According to r²SCAN, an O atom (bonded to 2 In and 2 Zn; 2.46 Å from the defect) at an O vacancy (charge +2; the missing O was bonded to 1 In and 3 Zn; nearest metals Zn at 2.2 Å, In at 2.2 Å, Zn at 2.3 Å, Zn at 2.3 Å and In at 2.8 Å) in non-crystalline In–Ga–Zn oxide with [In]:[Ga]:[Zn] = 5:1:3 (remark: not checked against measurements; a learned potential made the glass; without the cell's charged background, about 0.2 eV higher per unit of positive charge; with the core hole its sign may differ) has an initial-state O 1s core-level shift (CLS) from the mean O binding energy in the defect-free film of 0.14 eV and an initial-state O 1s core-level shift (CLS) from the same atom's binding energy in the pristine structure of 0.40 eV.

According to HSE06, Co on Ti's site in tetragonal SrTiO3 (I4/mcm) (charge 0, spin 1/2, about C1 symmetry, nucleus: O with 1 Co at 1.82 Å, 1 Ti at 2.16 Å and 4 Sr at 2.67 to 2.74 Å, 1.82 Å from the atom with the most spin) (remark: some of the distortion may be the host's own) has an isotropic part of the ¹⁷O hyperfine tensor of -7.03 MHz, an anisotropic ¹⁷O hyperfine coupling constant b (A∥ = a + 2b) of -16.8 MHz, a quadrupolar coupling constant χ of oxygen-17 of -8.06 MHz, an EFG asymmetry (Vxx − Vyy)/Vzz of 0.34, a ∫(ρ↑ − ρ↓) dV over the atom's Voronoi cell of 0.037 electrons and an atomic s spin population ρs (PAW sphere) of 0.001 electrons.